Computed values

DFT-HSE06 gives Se on the Te site (site 3 of 4) in VMo₃Te₈ (space group #187) (1-in-24 replacement) (remark: doubtful: it includes the strain energy of another functional's geometry) a ΔE_sub of -0.5 eV.
DFT-PBEsol predicts that a neutral Si vacancy (site 1 of 7) in GeSi₁₅ (space group #146) (supercell of 32 atoms) has a density of states within about 0.4 eV of the Fermi energy of 0.192 states/eV per atom.
DFT-r2SCAN predicts that a neutral Al vacancy (site 2 of 2) in ScAl5N6 (space group P31m) (36-atom cell) has a total spin moment ms of the cell of 3 Bohr magnetons and a highest spin magnetic moment among all atomic sites of 0.582 Bohr magnetons.
HSE06+D3(BJ) gives TiZrTaSe6 (space group R3) a calculated electronic band gap of 0.0 eV.
r²SCAN+D3(BJ) predicts that a neutral N vacancy (site 7 of 7) in Ga4Al4N7P (space group Cm) (32-atom cell) has a total spin moment ms of the cell of 0.997 Bohr magnetons and a highest spin magnetic moment among all atomic sites of 0.068 Bohr magnetons.
DFT-HSE06 predicts that a neutral Zn-on-Ag antisite defect (site 1 of 5) in GaZn₃Ag₁₂ (space group #123) (supercell of 32 atoms) has a density of states within about 0.4 eV of the Fermi energy of 0.268 states/eV per atom.
mBEEF gives a neutral Al vacancy in AlB₆N₇ (space group #5) (56-atom supercell, elemental reference states) (remark: doubtful: it includes the strain energy of another functional's geometry) an E_f of 6.5 eV.
mBEEF predicts that Cl on the O site (next to 1 Hf and 2 Nb) in VNb₂HfO₈ (space group #65) (1-in-16 replacement) has a density of states within about 0.4 eV of the Fermi energy of 0.206 states/eV per atom, a spin polarization P close to the Fermi level of 93.50 %, a total spin moment ms of the cell of 5 Bohr magnetons and a highest spin magnetic moment among all atomic sites of 2.224 Bohr magnetons.
HSE12s predicts that a (101̄0) surface slab of CuNi₂Co₂ (≈8-Å-thick layer with the outermost Ni substituted by Ir, indices in the ordered crystal's lattice basis) has a calculated electronic band gap of 0.0 eV.
DFT (LDA) predicts that a (101̄0) surface slab of Ga₃Zn₆Sr₂ (≈13-Å-thick layer with the outermost Ga substituted by Al, indices in the ordered crystal's lattice basis) has a work function of 3.0 eV.
r²SCAN+rVV10 gives the (100) surface of AgInSe2 (space group Pna21) (14.6 Å film) a CBM depth below vacuum of 4.9 eV.
rev-vdW-DF2 gives the (001) surface plane of CrZrB (space group #129) (20.1 Å thick layer) a density of states within about 0.2 eV of the Fermi energy of 0.626 states/eV per atom.
DFT-r2SCAN predicts that a neutral Co-on-N antisite defect in Co₂N (space group #60) (N-rich environment, 24 atoms per supercell) (remark: doubtful: it includes the strain energy of another functional's geometry) has an E_f of 2.8 eV.
DFT-PBEsol predicts that Cd substituting for Tl in Tl2PdHg2Cl8 (space group C2/m) (1 in 4) has a unit-cell edge length a of 11.21 Å, a unit-cell edge length b of 6.737 Å, a lattice parameter c of 9.644 Å, an average nearest-neighbor distance at the 10-coordinate dopant site of 3.251 Å and an atomic volume change ΔΩ/Ω0 of 1.294 %.
DFT-PBEsol predicts that the neutral Rb self-interstitial in AgNaRbSb (space group #11) (32-atom supercell, elemental reference states) has an E_f of 1.2 eV.
MACE-MPA-0 (machine-learned potential) predicts that Ag₃Cu₃O₂ (space group #1) has a speed of sound (shear waves, polycrystal) of 1.781 km/s and a Debye temperature from elastic constants of 251.8 K.